First-principles data

* F/SiO$_{2}$(0001) (α-quartz, F coverage 9.7 nm⁻²), etch step (*O)2SiF2 + CF2(g) → (*O)SiF2-CF2-*O (CF2 inserting into the Si-O back bond), 1.44 nm² supercell: HSE06-D3(BJ)//r²SCAN+rVV10 with a ωB97M-V cluster correction (remark: not checked against measurements) pre-reaction adsorption energy (negative = favorable) -0.20 eV, ΔE (separated reactants → product) -0.34 eV
* fluorinated (110) surface of rutile SnO$_{2}$ bearing 9.3 F atoms per nm², ligand transfer F* + SiCl4 → Cl* + SiFCl3, which hands Cl to a top Sn atom (originally bonded to 5 O and 1 F), surface unit cell of 1.29 nm²: rev-vdW-DF2//r²SCAN+rVV10 (remark: not checked against measurements; sensitive to the slab's thickness) pre-reaction adsorption energy, negative for a bound state -0.34 eV, energy change of reaction, separated reactants to products after desorption -0.73 eV, ΔE$_{rxn}$ (separated reactants → adsorbed products, before desorption) -1.06 eV, E$_{des}$(product) 0.33 eV
* fluorinated α-Al2O3(0001), with 10.2 F per nm², ligand transfer F* + Si(CH3)4 → CH3* + SiF(CH3)3, which hands CH3 to a top Al atom (originally bonded to 2 O and 2 F), 1.37 nm² cell: rev-vdW-DF2//r²SCAN+rVV10 (remark: not checked against measurements; the starting site has a lower form) pre-reaction adsorption energy, negative for a bound state -0.22 eV, energy change of reaction, separated reactants to products after desorption 0.03 eV, ΔE$_{rxn}$ (separated reactants → adsorbed products, before desorption) -0.56 eV, E$_{des}$(product) 0.59 eV
* otherwise H-terminated 4H-SiC(0001) with bilayer steps, reaction SiHCl3(g) → SiHCl2* + Cl* (dissociative adsorption; SiHCl2 goes to the C atom and Cl to the Si atom) at an atom of a step's edge and a top atom bonded to it (bare C and bare Si), surface cell area 2.62 nm²: RPBE//r²SCAN+rVV10 (remark: not checked against measurements) adsorption energy prior to reaction, negative for binding 0.17 eV, reaction energy ΔE, separated reactants → product -1.23 eV